| crystal | space group | theory | remark | result |
|---|---|---|---|---|
| Mg3PI3 | Pm, No. 6 | PBEsol+D3(BJ) | - | electron effective mass 0.22 electron masses |
| Ca4TaSbN6 | C2, No. 5 | PBEsol | - | hole mass (harmonic mean over directions) 0.483 m_e; shear modulus (Hill average) 45.71 GPa; Young's modulus (Hill average) 121.0 GPa; highest zone-centre vibration of the computed cell 755.0 cm⁻¹; energy of mixing from Ca2TaN3 and Ca2SbN3 in the C2/c structure 34.29 meV/atom; Poisson's ratio (Hill average) 0.324 |
| Ti4InGeC2 | P-6m2, No. 187 | SCAN | - | formation energy -0.89 eV per atom |
| Nb5Bi intermetallic | Cmmm, No. 65 | SevenNet-l3i5 (machine-learned potential) | doubtful: it relaxed to a cell whose proportions differ from the given one's by over 8% | formation energy 0.13 eV per atom |
| SrRu2O6 | P-31m | HSE06 | - | volume 13.6 Å³ per atom |
| beryllium mercury zinc telluride Be2HgZn3Te6 | P3m1, No. 156 | GLLB-SC | - | theoretical band gap 1.25 eV |
| Ni2Cu2Sn intermetallic | I4mm, No. 107 | HISS | - | volume 13.0 Å³ per atom |
| Ga2AlPAs2 | P3m1, No. 156 | OFR2 | - | formation energy -0.47 eV per atom |